Simulation summary

formula & symmetry & method & calculated smallest valence-to-conduction band gap at the same k-point [eV] \\
\hline
GeNa$_2$S$_3$TeZn & Cm & DD-r²SCANH & 2.399 \\
NiPtAg2O4 & P2/m & HSE & 2.174 \\